{"compound": "ordered Ta₅Mo₀.₅W₀.₅", "space_group": "C2/m", "method": "PET-MAD-S 1.6 (machine-learned potential)", "shear modulus (Hill average) [GPa]": 48.54, "Young's modulus (Hill average) [GPa]": 131.3, "highest zone-centre vibration of the computed cell [cm⁻¹]": 184.1, "energy of mixing from Ta5Mo and Ta5W in the P2/m structure [meV/atom]": 0.130, "Poisson's ratio (Hill average)": 0.353, "longitudinal speed of sound in a polycrystal [km/s]": 3.611}
{"compound": "ZnScAsSe", "space_group": "R3m", "method": "PET-OMat-S (machine-learned potential)", "shear modulus (Hill average) [GPa]": 12.26, "Young's modulus (Hill average) [GPa]": 34.03, "elastic constant C11 [GPa]": 65.62, "elastic constant C12 [GPa]": 38.35, "elastic constant C13 [GPa]": 40.32, "elastic constant C33 [GPa]": 95.38}
{"compound": "Mo₄InC₂As", "space_group": "P6̄m2", "method": "PET-OMAD-S (machine-learned potential)", "shear modulus (Hill average) [GPa]": 74.99, "Young's modulus (Hill average) [GPa]": 198.0, "elastic constant C11 [GPa]": 257.4, "elastic constant C12 [GPa]": 122.4, "elastic constant C13 [GPa]": 153.7, "elastic constant C33 [GPa]": 285.9}
{"compound": "NiAu₂Zn", "space_group": "P4/mmm", "method": "MACE-MPA-0 (machine-learned potential)", "shear modulus (Hill average) [GPa]": 41.90, "Young's modulus (Hill average) [GPa]": 114.0, "elastic constant C11 [GPa]": 184.2, "elastic constant C12 [GPa]": 109.8, "elastic constant C13 [GPa]": 122.0, "elastic constant C33 [GPa]": 155.6}